| Compound | System | Functional | Remark | Result |
|---|---|---|---|---|
| bare Ru(0001) | reaction Al(iBu)3 → C12H26Al* + H* (by C-H scission; Al(iBu)3 = triisobutylaluminium) at a full inhibitor layer of aniline (bound by aniline → C6H6N* + ½ H2; 1.9 per nm²), 1.57 nm² cell, gas at 10 Pa | transition-state theory on optB88-vdW//r2SCAN+rVV10 | not checked against measurements; with estimated vibrations | activation energy for reaction out of the adsorbed state from the Arrhenius equation at 250 °C 1.37 eV; lg(k/s⁻¹) for the reaction starting from the adsorbed state, 250 °C -0.1; log10(k_rev/s⁻¹) at 250 °C 4.9; log10 of the reaction probability at 250 °C -0.1 |
| clean TiN(100) surface | reaction [C4H7O2]* + MoO2Cl2 → Cl* + [C4H7O2]MoO2Cl* at a full inhibitor layer of butanoic acid (bound by nPrCOOH → C4H7O2* + ½ H2; 5.6 per nm²), lateral cell area 1.78 nm², under 10 Pa of gas | transition-state theory on rev-vdW-DF2//r2SCAN+rVV10 | not checked against measurements; from a constrained structure, not a true saddle; in the adsorbed product the ligand only bridges to the surface; the constraint may raise the top; with estimated vibrations | log10(k_rev/s⁻¹) at 400 °C 7.7 |
| non-crystalline SiO2 with 4.1 surface OH groups per square nanometer | reaction O-H* + Mo(MeCp)(CO)2(NO) → O-Mo(CO)2(NO)* + MeCpH (Mo(MeCp)(CO)2(NO) = dicarbonyl(methylcyclopentadienyl)(nitrosyl)molybdenum) at a full inhibitor layer of (dimethylamino)trimethylsilane (bound by SiMe3(NMe2) + H* → SiC3H9* + C2H7N; 2.8 per nm²), lateral cell area 1.45 nm², under 10 Pa of gas | transition-state theory on r2SCAN+rVV10 | not checked against measurements; a higher saddle may lie on the way; a structure isn't fully relaxed; from a constrained structure, not a true saddle; one patch of a glass that a learned potential made; the slab has a lower form; with estimated vibrations | log10 of the forward prefactor in s⁻¹ at 250 °C, with the adsorbed state as the initial state 12.8; lg(k/s⁻¹) for the reaction starting from the adsorbed state, 250 °C -21.4 |
| amorphous Al2O3 with 7.2 OH per nm² | MoO2Cl2 adsorbed on a full inhibitor layer of butylsilane (bound by SiH3(nBu) + H* → SiC4H11* + H2; 2.7 per nm²), less one molecule per cell,, 1.11 nm² cell | r2SCAN+rVV10 | not checked against measurements; one patch of a glass that a learned potential made; the slab has a lower form | molecular E_ads, negative for exothermic adsorption -0.79 eV |
| non-crystalline HfO2 with 6.7 surface OH groups per square nanometer | reaction O-H* + HfCl4 → O-HfCl3* + HCl at a full inhibitor layer of FC6H4NH2 (bound by FC6H4NH2 + OH* → C6H5NF* + H2O; 3.3 per nm²), less one molecule per cell,, 1.19 nm² supercell | r2SCAN+rVV10 | not checked against measurements; one patch of a glass that a learned potential made | apparent activation energy relative to the separated reactants -1.04 eV; Ea from the adsorbed state 1.73 eV; ΔETS, inhibited minus uninhibited surface, each at its best site 0.60 eV; reaction energy from the separated reactants to the adsorbed products -1.35 eV; reaction energy including product desorption, relative to the separated reactants -1.21 eV |
| clean tungsten (110) surface | reaction Hf(NMe2)4 → C8H23HfN4* + H* (by C-H scission; Hf(NMe2)4 = tetrakis(dimethylamido)hafnium) at a full inhibitor layer of (tert-butyl)(dimethylamino)dimethylsilane (bound by SiMe2(tBu)(NMe2) → SiC8H20N* + ½ H2; 2.0 per nm²), less one molecule per cell,, lateral cell area 1.48 nm², under 10 Pa of gas | transition-state theory on r2SCAN+rVV10 | not checked against measurements; an unconfirmed saddle; with estimated vibrations | activation energy for reaction out of the adsorbed state from the Arrhenius equation at 250 °C 0.45 eV; log10 of the forward prefactor in s⁻¹ at 250 °C, with the adsorbed state as the initial state 13.1; lg(k/s⁻¹) for the reaction starting from the adsorbed state, 250 °C 8.8; log10(k_rev/s⁻¹) at 250 °C -7.0; log10 of the reaction probability at 250 °C -2.8 |
| clean copper (111) surface | reaction C6H5S* + H2 → PhSH + H* at a full inhibitor layer of benzenethiol (bound by PhSH → C6H5S* + ½ H2; 5.4 per nm²), 1.48 nm² supercell | r2SCAN+rVV10 | - | Bader charge of the reacting S atom at the transition state -0.31 e |
| β-Si3N4(0001) with 6.0 OH and 6.0 NH per nm², carrying the product of Ru(chd)(CO)3 → Ru(chd)(CO)2* + CO | reaction Ru(chd)(CO)2* + H2 → Ru(chd)(CO)(H2)* + CO, lateral cell area 1.50 nm², under 10 Pa of gas | transition-state theory on optB88-vdW//r2SCAN+rVV10 | not checked against measurements; the reference surface relaxed to a lower form; the slab has a lower form; with estimated vibrations | lg(k/s⁻¹) for the reaction starting from the adsorbed state, 250 °C -4.9 |
| silicon (100)-(2×1) surface in which every dimer carries one OH group and one hydrogen atom (OH always on the same side of the row) | (cyclopentadienyl)tris(dimethylamido)hafnium adsorbed, 1.18 nm² supercell | transition-state theory on optB88-vdW//r2SCAN+rVV10 | not checked against measurements | Arrhenius desorption activation energy of the intact molecule at 250 °C 1.04 eV; log10 of the rate constant for non-dissociative desorption in s⁻¹ at 150 °C 8.2; log10 of the rate constant for non-dissociative desorption in s⁻¹ at 250 °C 10.6; log10 of the rate constant for non-dissociative desorption in s⁻¹ at 350 °C 12.2 |